{"formula": "cubic N2H8AtCl", "sg": "F-43m", "xc": "r2SCAN meta-GGA", "mean atomic volume [Å³ per atom]": 12.2}
{"formula": "trigonal Rh2Al2Sn", "sg": "P-3m1", "xc": "PBEsol+DMFT", "maximum dynamically screened moment of a d shell in the paramagnetic state [μB]": 0.042, "maximum instantaneous local moment of a d shell [μB]": 1.107, "effective mass enhancement": 1.050}
{"formula": "monoclinic ordered Cd0.75Zn0.25Te", "sg": "Cm", "xc": "HSE06 hybrid DFT", "mean separation ⟨d⟩ between cadmium and its 4 closest neighbors [Å]": 2.830}
{"formula": "rhombohedral Mg2HgZn2S5", "sg": "R3m", "xc": "HSE06 hybrid DFT", "calculated direct gap Eg,dir [eV]": 2.121}
{"formula": "monoclinic In2Ga2PSbAs2", "sg": "Pm", "xc": "HSE03+SOC", "calculated direct gap Eg,dir [eV]": 0.240}
{"formula": "tetragonal TaRhZn2", "sg": "P4mm", "xc": "DFT (PBEsol)", "electronic density of states near the Fermi level (within about 0.2 eV) [states/eV per atom]": 0.365, "average Fermi velocity [10⁵ m/s]": 2.954, "Voigt–Reuss–Hill shear modulus [GPa]": 64.05, "Hill Young's modulus EH [GPa]": 169.4, "C11 [GPa]": 222.4, "C12 [GPa]": 117.6}
{"formula": "tetragonal AgZn2AlO4", "sg": "I-42m", "xc": "HSE06 hybrid DFT", "calculated direct gap Eg,dir [eV]": 2.386, "mh* (harmonic average over directions) [m_e]": 2.046}
{"formula": "hexagonal Mg4IrCuSn2", "sg": "P-6m2", "xc": "rVV10", "mean atomic volume [Å³ per atom]": 20.0}
{"formula": "tetragonal MgSe", "sg": "P42/mnm", "case": "+1.6% biaxial strain in the (100) plane, other dimensions held", "xc": "PBEsol+D4", "total energy per atom referenced to zero strain [meV per atom]": 4.281, "average in-plane stress (tensile positive) [GPa]": 1.571}
{"formula": "rhombohedral ordered AlAs0.5Sb0.5", "sg": "R-3m", "xc": "DFT (PBEsol)", "mean atomic volume [Å³ per atom]": 20.5}
{"formula": "trigonal InGa2AlAs4", "sg": "P3m1", "xc": "PET-MAD-S 1.6 (machine-learned potential)", "lowest zone-center optical phonon frequency (negative if imaginary) [1/cm]": 43.36}
{"formula": "cubic ordered LaSb0.25As0.75", "sg": "Pm-3m", "xc": "DFT-LDA", "bulk modulus K [GPa]": 71}
{"formula": "NaAl2S3I", "sg": "Cm", "xc": "DD-r²SCANH", "calculated direct gap Eg,dir [eV]": 4.616}
{"formula": "tetragonal YHfNb2Ge2", "sg": "P4mm", "xc": "r2SCAN meta-GGA", "E_form [eV per atom]": -0.67}
{"formula": "NaCsSeO4", "sg": "I-4", "xc": "DFT (PBEsol)", "remark": "without LO-TO splitting", "highest phonon wavenumber at q = 0 (without LO–TO splitting) [1/cm]": 846}
{"formula": "tetragonal ZrTi2Al2", "sg": "P4/mbm", "xc": "DFT (PBEsol)", "mean atomic volume [Å³ per atom]": 17.4}